Computed values

GGA-PBEsol predicts that CoRuHfSi (F-43m) has an average DOS within approximately ±0.2 eV of the Fermi level of 0.438 states/eV per atom, a mean magnitude of the group velocity on the Fermi surface of 3.146 10⁵ m/s, a spin polarisation of the electronic states near the Fermi level of 60.67 %, a shear modulus (VRH average) of 65.85 GPa, an E_Hill of 179.9 GPa and an elastic stiffness c11 of 298.2 GPa. GGA-PBEsol gives C11b PdTi2 ((100) in-plane biaxial strain of -4.5%, no out-of-plane cell relaxation) an average DOS within approximately ±0.2 eV of the Fermi level of 0.657 states/eV per atom, a mean magnitude of the group velocity on the Fermi surface of 3.991 10⁵ m/s, a total energy per atom referenced to zero strain of 75.81 meV per atom and a mean in-plane stress σ_∥ (positive = tensile) of -18.94 GPa. r2SCAN meta-GGA predicts that Ta2ZrCN2 (I4mm) has an average DOS within approximately ±0.2 eV of the Fermi level of 0.280 states/eV per atom, a Drude ħω_p (rms average over x, y and z) of 7.665 eV, an ab-plane unscreened plasma frequency of 9.259 eV, an intraband plasma frequency ω_p (E ∥ c) of 2.188 eV, a product of resistivity and electron mean free path, averaged over directions of 8.348 10⁻¹⁶ Ω m² and a bulk resistivity × MFP, basal plane of 5.771 10⁻¹⁶ Ω m². r2SCAN meta-GGA predicts that PtPdF6 (R-3) has an average DOS within approximately ±0.2 eV of the Fermi level of 1.098 states/eV per atom. GFN1-xTB (tight binding) gives Zr2SeS (Imma) (remark: doubtful: it relaxed to a cell whose proportions differ from the given one's by over 8%) an average DOS within approximately ±0.2 eV of the Fermi level of 4.448 states/eV per atom. HSE06 hybrid DFT gives V3C2N (Immm) (+0.5% equibiaxial strain in (001)) an average DOS within approximately ±0.2 eV of the Fermi level of 0.426 states/eV per atom. WC predicts that Sn2NiZnY (I-4m2) (lattice parameters set to YZnNiGe2 values) has an average DOS within approximately ±0.2 eV of the Fermi level of 0.208 states/eV per atom. DFT-LDA gives AlTa (P6_3/mmc) an average DOS within approximately ±0.2 eV of the Fermi level of 0.508 states/eV per atom and a mean magnitude of the group velocity on the Fermi surface of 5.771 10⁵ m/s. GGA-PBEsol gives TiHf3CN3 (Pmm2) (lattice parameters set to Hf3ZrCN3 values) (remark: doubtful: the k-mesh, or the interpolation on it, may be too coarse) an average DOS within approximately ±0.2 eV of the Fermi level of 0.339 states/eV per atom. r²SCAN+rVV10 gives Lu2CrAuC (P4/mmm) (at 4 GPa) an average DOS within approximately ±0.2 eV of the Fermi level of 0.333 states/eV per atom and a spin polarisation of the electronic states near the Fermi level of 27.86 %. WC predicts that AuSr2Ge (Amm2) has an average DOS within approximately ±0.2 eV of the Fermi level of 0.639 states/eV per atom and a mean magnitude of the group velocity on the Fermi surface of 3.367 10⁵ m/s. vdW-DF-cx predicts that NiPd5 (P4/mmm) has an average DOS within approximately ±0.2 eV of the Fermi level of 1.771 states/eV per atom, a spin polarisation of the electronic states near the Fermi level of -35.65 % and a maximum atom-resolved spin moment of 0.870 μ_B. HSE06 hybrid DFT predicts that C15 LaCo2 (Fd-3m) has an average DOS within approximately ±0.2 eV of the Fermi level of 0.829 states/eV per atom, a spin polarisation of the electronic states near the Fermi level of -62.78 % and a maximum atom-resolved spin moment of 1.568 μ_B. r²SCAN+SOC gives GaBeB (F-43m) an average DOS within approximately ±0.2 eV of the Fermi level of 0.034 states/eV per atom. HSE06 hybrid DFT predicts that ZnRhRuZr (Pmmm) has an average DOS within approximately ±0.2 eV of the Fermi level of 0.350 states/eV per atom and a mean magnitude of the group velocity on the Fermi surface of 5.777 10⁵ m/s. r2SCAN meta-GGA predicts that CoWTa2 (Fm-3m) (lattice parameters set to Ta2WRu values) has an average DOS within approximately ±0.2 eV of the Fermi level of 0.514 states/eV per atom, a mean magnitude of the group velocity on the Fermi surface of 3.942 10⁵ m/s, a spin polarisation of the electronic states near the Fermi level of 58.56 % and a maximum atom-resolved spin moment of 1.502 μ_B. r²SCAN+rVV10 gives NiSrSiN (P4/nmm) (lattice parameters set to SrNiGeN values) (remark: doubtful) an average DOS within approximately ±0.2 eV of the Fermi level of 0.276 states/eV per atom. PBEsol+D3(BJ) gives Ag3Te2 (P-3m1) an average DOS within approximately ±0.2 eV of the Fermi level of 0.352 states/eV per atom. DFT-LDA gives PdSi (P4/nmm) an average DOS within approximately ±0.2 eV of the Fermi level of 0.235 states/eV per atom and a mean magnitude of the group velocity on the Fermi surface of 7.082 10⁵ m/s. rSCAN gives Sn2Ge5C (Cmm2) ((100) in-plane biaxial strain of +1.6%, no out-of-plane cell relaxation) an average DOS within approximately ±0.2 eV of the Fermi level of 0.117 states/eV per atom. HSE06 hybrid DFT predicts that Cu4BaP2 (R-3m) has an average DOS within approximately ±0.2 eV of the Fermi level of 0.121 states/eV per atom. TASK predicts that SnNbS2Se2 (P-6m2) (at 1.5 GPa) has an average DOS within approximately ±0.2 eV of the Fermi level of 0.596 states/eV per atom. optB86b-vdW gives AlSc2O (P6_3/mmc) an average DOS within approximately ±0.2 eV of the Fermi level of 0.406 states/eV per atom. HSE06 hybrid DFT gives YTiPtPd (F-43m) an average DOS within approximately ±0.2 eV of the Fermi level of 0.742 states/eV per atom and a mean magnitude of the group velocity on the Fermi surface of 4.113 10⁵ m/s. GGA-PBEsol predicts that CGeSi (C2/m) has an average DOS within approximately ±0.2 eV of the Fermi level of 0.089 states/eV per atom. TM predicts that AgIrTe4 (P2/m) (at 1 GPa) has an average DOS within approximately ±0.2 eV of the Fermi level of 0.346 states/eV per atom. r²SCAN+SOC gives Mn3Nb2Hf (P4/mmm) an average DOS within approximately ±0.2 eV of the Fermi level of 0.560 states/eV per atom, a maximum atom-resolved spin moment of 0.323 μ_B and a maximum on-site orbital magnetic moment (absolute value) of 0.008 μ_B. vdW-DF-cx predicts that Zn2RuLa3 (P4/mmm) has an average DOS within approximately ±0.2 eV of the Fermi level of 1.099 states/eV per atom. LAK predicts that TiZrTa2N4 (Cmmm) (lattice parameters set to Hf2ZrTiN4 values) (remark: doubtful: the k-mesh, or the interpolation on it, may be too coarse) has an average DOS within approximately ±0.2 eV of the Fermi level of 0.400 states/eV per atom. mTASK predicts that TlGaOs (I4mm) has an average DOS within approximately ±0.2 eV of the Fermi level of 0.171 states/eV per atom and a mean magnitude of the group velocity on the Fermi surface of 5.352 10⁵ m/s. DFT-LDA gives In3Ga2N4As (R3m) (+0.75% uniaxial strain along [0001]) an average DOS within approximately ±0.2 eV of the Fermi level of 0.038 states/eV per atom. LDA+SOC gives D019 WCo3 (P63/mmc) (-3% uniaxial strain along [0001]) an average DOS within approximately ±0.2 eV of the Fermi level of 0.971 states/eV per atom, a maximum atom-resolved spin moment of 0.102 μ_B and a maximum on-site orbital magnetic moment (absolute value) of 0.004 μ_B.